{"formula": "dissociation of adsorbed HCHO into adsorbed CH₂ and O on O-precovered Mo(110) (10.7 O atoms per nm²)", "case": "supercell area of 1.12 nm²", "xc": "rev-vdW-DF2", "remark": "this method missed its lab check on clean surfaces' barriers; the layer has a lower arrangement that the search missed; any barrier to entering the layer is left out", "transition-state energy relative to the gas-phase reactant [eV]": -1.15}